DFT results

## LaCu2Sb2O4Te2 in I4/mmm
r2SCAN+rVV10 results
elastic shear modulus: 34.5 GPa
Young modulus: 87.6 GPa
lateral contraction ratio ν: 0.27
density ρ: 6.91 g/cc
inverse volume compressibility: 59.8 GPa
universal elastic anisotropy index: 0.74

## Ga2BaTe2Se2 in Cccm, #66
r2SCAN+rVV10 results
elastic shear modulus: 16.8 GPa
Young modulus: 42.2 GPa
lateral contraction ratio ν: 0.25
density ρ: 5.09 g/cc
inverse volume compressibility: 28.1 GPa
universal elastic anisotropy index: 0.41

## Al3AuSc2 in R-3m, #166
r2SCAN results
elastic shear modulus: 72.1 GPa
Young modulus: 177 GPa
lateral contraction ratio ν: 0.23
density ρ: 5.70 g/cc
inverse volume compressibility: 107 GPa
universal elastic anisotropy index: 0.01

## PdFe2Hf3 in P4/mmm, #123
r2SCAN results
elastic shear modulus: 59.9 GPa
Young modulus: 159 GPa
lateral contraction ratio ν: 0.33
density ρ: 12.6 g/cc
inverse volume compressibility: 153 GPa
universal elastic anisotropy index: 0.14

## ThSrCs2Se4 in P2/m, #10
r2SCAN+rVV10 results
elastic shear modulus: 19.3 GPa
Young modulus: 48.6 GPa
lateral contraction ratio ν: 0.26
density ρ: 5.27 g/cc
inverse volume compressibility: 34.0 GPa
universal elastic anisotropy index: 0.69

## Cu2YLa3 in Pmc21, #26
r2SCAN results
elastic shear modulus: 17.6 GPa
Young modulus: 46.6 GPa
lateral contraction ratio ν: 0.32
density ρ: 6.39 g/cc
inverse volume compressibility: 43.0 GPa
universal elastic anisotropy index: 0.50

## Co2Fe in Cmcm, #63
r2SCAN results
elastic shear modulus: 109 GPa
Young modulus: 278 GPa
lateral contraction ratio ν: 0.27
density ρ: 8.56 g/cc
inverse volume compressibility: 200 GPa
universal elastic anisotropy index: 0.85

## VCu3O6 in Cmc21, #36
r2SCAN results
elastic shear modulus: 32.8 GPa
Young modulus: 83.4 GPa
lateral contraction ratio ν: 0.27
density ρ: 4.50 g/cc
inverse volume compressibility: 48.6 GPa
universal elastic anisotropy index: 1.8

## Pd2Y5As in I4/mcm, #140
r2SCAN results
elastic shear modulus: 21.3 GPa
Young modulus: 58.3 GPa
lateral contraction ratio ν: 0.37
density ρ: 6.19 g/cc
inverse volume compressibility: 71.4 GPa
universal elastic anisotropy index: 5.1

## Bi2O9S2 in P-1, #2
r2SCAN results
elastic shear modulus: 26.2 GPa
Young modulus: 65.4 GPa
lateral contraction ratio ν: 0.25
density ρ: 5.84 g/cc
inverse volume compressibility: 41.9 GPa
universal elastic anisotropy index: 0.66

## Zr4FeZn in P4/mcc
r2SCAN results
elastic shear modulus: 23.4 GPa
Young modulus: 65.2 GPa
lateral contraction ratio ν: 0.39
density ρ: 6.86 g/cc
inverse volume compressibility: 99.1 GPa
universal elastic anisotropy index: 0.29

## CoNi2AgF8 in Cmmm, #65
r2SCAN+U results
elastic shear modulus: 28.0 GPa
Young modulus: 77.6 GPa
lateral contraction ratio ν: 0.38
density ρ: 5.00 g/cc
inverse volume compressibility: 112 GPa
universal elastic anisotropy index: 4.1

## AgCu4Zr in F-43m, #216
r2SCAN results
elastic shear modulus: 69.3 GPa
Young modulus: 180 GPa
lateral contraction ratio ν: 0.30
density ρ: 9.03 g/cc
inverse volume compressibility: 152 GPa
universal elastic anisotropy index: 0.06

## Mg6ScCa in P4/mmm, #123
r2SCAN results
elastic shear modulus: 19.3 GPa
Young modulus: 49.4 GPa
lateral contraction ratio ν: 0.28
density ρ: 1.93 g/cc
inverse volume compressibility: 37.1 GPa
universal elastic anisotropy index: 4.3

## vanadium dioxide fluoride in P1, #1
r2SCAN results
elastic shear modulus: 32.7 GPa
Young modulus: 70.7 GPa
lateral contraction ratio ν: 0.08
density ρ: 3.40 g/cc
inverse volume compressibility: 21.0 GPa
universal elastic anisotropy index: 4.1

## ZnLaAsO in R-3m, #166
r2SCAN results
elastic shear modulus: 47.7 GPa
Young modulus: 122 GPa
lateral contraction ratio ν: 0.27
density ρ: 6.29 g/cc
inverse volume compressibility: 89.9 GPa
universal elastic anisotropy index: 0.14

## V5W7 in C2/m
r2SCAN results
elastic shear modulus: 91.9 GPa
Young modulus: 247 GPa
lateral contraction ratio ν: 0.34
density ρ: 14.5 g/cc
inverse volume compressibility: 265 GPa
universal elastic anisotropy index: 0.37

## HoRh2B2C in I4/mmm
r2SCAN results
elastic shear modulus: 53.1 GPa
Young modulus: 147 GPa
lateral contraction ratio ν: 0.39
density ρ: 9.21 g/cc
inverse volume compressibility: 217 GPa
universal elastic anisotropy index: 2.9

## Rb4BeO3 in P-1
r2SCAN results
elastic shear modulus: 13.3 GPa
Young modulus: 35.1 GPa
lateral contraction ratio ν: 0.32
density ρ: 4.09 g/cc
inverse volume compressibility: 31.2 GPa
universal elastic anisotropy index: 1.1

## MnFeGe in Pnma
r2SCAN results
elastic shear modulus: 64.0 GPa
Young modulus: 166 GPa
lateral contraction ratio ν: 0.30
density ρ: 7.62 g/cc
inverse volume compressibility: 139 GPa
universal elastic anisotropy index: 1.4

## Ca3Ag3Al8 in Immm
r2SCAN results
elastic shear modulus: 46.6 GPa
Young modulus: 114 GPa
lateral contraction ratio ν: 0.22
density ρ: 3.88 g/cc
inverse volume compressibility: 68.1 GPa
universal elastic anisotropy index: 0.21

## Ir3Rh4Fe2 in C2/m, #12
r2SCAN results
elastic shear modulus: 147 GPa
Young modulus: 375 GPa
lateral contraction ratio ν: 0.27
density ρ: 14.9 g/cc
inverse volume compressibility: 277 GPa
universal elastic anisotropy index: 0.51

## Si in I-43m
r2SCAN results
elastic shear modulus: 51.6 GPa
Young modulus: 129 GPa
lateral contraction ratio ν: 0.25
density ρ: 2.11 g/cc
inverse volume compressibility: 86.6 GPa
universal elastic anisotropy index: 0.02
measured: Si (Fd-3m): shear modulus = 67 GPa (polycrystal, 298 K), density = 2.3 g/cm³ (bulk); Si (diamond cubic, Fd-3m): Poisson's ratio = 0.28 (300 K, (100) orientation); Si (diamond, Fd-3m): bulk modulus = 99 GPa; Si (phase not stated): Young's modulus = 160 GPa (polycrystal, microscale structure)

## ordered PbZr0.2Ti0.8O3 in Cmm2, #35
r2SCAN results
elastic shear modulus: 46.1 GPa
Young modulus: 117 GPa
lateral contraction ratio ν: 0.27
density ρ: 7.73 g/cc
inverse volume compressibility: 55.7 GPa
universal elastic anisotropy index: 4.5